First-principles data

crystal	case	functional	remark	log10(k_forward [s⁻¹]), ZPE included, at 125 °C	log10(k_forward [s⁻¹]), ZPE included, at 400 °C	log10(k_reverse [s⁻¹]) at 125 °C, incl. ZPE	log10(k_reverse [s⁻¹]) at 400 °C, incl. ZPE
undercoordinated Si atom with three Si neighbours near the interface of a HfO₂/SiO₂ stack on Si(001)	0.6 Å into the Si from interface 4, the lower (001) face of Si against SiO2, total charge 0, reaction: Si-H → H in one of that atom's back bonds	HISS + transition-state theory with a kT/h prefactor	one path at one site in one model; the same calculation in HSE06 missed its lab check	-7.5	1.1	10.0	11.4
an O dangling bond (backed by one Si) near the interface of SiO2 on Si(001) (model 2)	3.4 Å into the amorphous SiO2 from interface 2, total charge 0, reaction: O-H → bare O + H in a nearby bond	r2SCAN + transition-state theory with a kT/h prefactor	one path at one site in one model; an end point may not be fully relaxed; not checked against measurements	-29.7	-12.1	8.6	10.6
Si DB (Si_3 back-bonded) near SiO₂/Si₀.₇₅Ge₀.₂₅(001), with Si₀.₇₅Ge₀.₂₅ strained to Si	0.8 Å into the Si0.75Ge0.25 from interface 2, total charge 0, reaction: Si• + HCl → Si-Cl + H	LC-ωPBE + transition-state theory with a kT/h prefactor	one path at one site in one model; the released atom ends up bonded, not free; not checked against measurements	5.7	8.9	-6.0	1.9
N vacancy close to the SiO₂/GaN interface for the two polar orientations of GaN	5.9 Å into the GaN from interface 2, the N face, (000-1), of GaN against SiO2, total charge +2, reaction: H in the N vacancy → the vacancy + H on a nearby anion	HISS + transition-state theory with a kT/h prefactor	one path at one site in one model; not checked against measurements	-19.2	-5.9	-3.9	3.2